compound & symmetry & functional & remark & energy of mixing from ZnIn2S4 and CdIn2S4 in the Fd-3m structure [meV/atom] \\
\hline
ZnCdIn4S8 & F-43m & DFT (LDA) & doubtful: it includes the strain energy of another functional's geometry & 6.786 \\